{"formula": "Sr-Ni-In compound SrNiIn4", "sg": "Cmcm, No. 63", "case": "(110) surface, 4.3 Å slab", "xc": "HSE06", "remark": "doubtful", "density of states within about 0.2 eV of the Fermi energy [states/eV per atom]": 0.533}
{"formula": "hafnium palladium silicide (HfPdSi)", "sg": "Pnma, No. 62", "case": "(001) surface, 7.5 Å slab", "xc": "r2SCAN", "workfunction [eV]": 3.87}
{"formula": "TiPo", "sg": "P63/mmc, No. 194", "case": "(10-10) surface, 6.4 Å slab", "xc": "r2SCAN", "workfunction [eV]": 3.91}
{"formula": "BaMnWO6", "sg": "P312", "xc": "SevenNet-l3i5 (machine-learned potential)", "elastic tensor component C44 [GPa]": 30.00, "ν_VRH": 0.312, "longitudinal sound speed in the polycrystalline material [km/s]": 4.840, "polycrystalline transverse sound velocity [km/s]": 2.528, "θD from elastic constants [K]": 340.3}
{"formula": "ordered W0.8Mo0.2N", "sg": "P-6m2, No. 187", "xc": "r2SCAN", "unit-cell edge length a [angstrom]": 2.858, "length of lattice vector c [angstrom]": 14.47}
{"formula": "VRu4Ge3", "sg": "I4/mmm", "xc": "HSE06", "density of states within about 0.2 eV of the Fermi energy [states/eV per atom]": 0.096, "maximum local spin moment [Bohr magnetons]": 1.247}
{"formula": "titanium bismuth selenide (TiBiSe2)", "sg": "P-6m2, No. 187", "case": "(11-20) surface, 7.0 Å slab", "xc": "r2SCAN", "density of states within about 0.2 eV of the Fermi energy [states/eV per atom]": 0.263, "spin polarization near EF [%]": -26.27, "maximum local spin moment [Bohr magnetons]": 0.515}
{"formula": "lanthanum nickel silicide (La2Ni3Si2)", "sg": "C2/m, No. 12", "case": "(110) surface, 10.4 Å slab", "xc": "HSE06", "workfunction [eV]": 2.97}
{"formula": "Ca-Ag-Zn-Ga compound CaAg4ZnGa2", "sg": "R-3m, No. 166", "case": "(10-10) surface, 5.1 Å slab", "xc": "PBEsol", "E_surf [J/m²]": 0.75}
{"formula": "silver cobalt telluride (AgCoTe2)", "sg": "R-3m, No. 166", "xc": "PBEsol", "density of states within about 0.4 eV of the Fermi energy [states/eV per atom]": 0.474}
{"formula": "TiTa6W", "sg": "Pm-3", "case": "Zr substituting for W, 1 in 4", "xc": "r2SCAN", "density of states within about 0.4 eV of the Fermi energy [states/eV per atom]": 0.931}
{"formula": "ruthenium palladium nickel germanide (Ru3Pd2Ni3Ge8)", "sg": "Pm, No. 6", "case": "neutral Ru_i, 32 atoms per supercell, pure elements as reference", "xc": "r²SCAN+rVV10", "E_f [eV]": 2.80}
{"formula": "HfNb2Sn", "sg": "P21/m", "case": "(100) surface, 4.2 Å film", "xc": "HSE06", "workfunction [eV]": 3.94}
{"formula": "La-Pt-Ni compound La3Pt8Ni", "sg": "R-3m, No. 166", "xc": "PBEsol", "density of states within about 0.4 eV of the Fermi energy [states/eV per atom]": 0.668}
{"formula": "strontium platinum aluminum germanide (Sr2Pt3Al4Ge)", "sg": "P-4m2, No. 115", "case": "Sn_Ge, 1-in-4 replacement", "xc": "r2SCAN", "unit-cell edge length a [angstrom]": 4.382, "length of lattice vector c [angstrom]": 10.50, "mean distance between the dopant and its 4 nearest neighbours [angstrom]": 2.716, "ΔV/V (per-atom volumes) [%]": 0.957}
{"formula": "Hf3S5Te", "sg": "P31m, No. 157", "case": "neutral v_Te, periodic cell with 54 atoms", "xc": "HSE06+D3(BJ)", "calculated largest Eg near the Fermi energy [eV]": 1.411}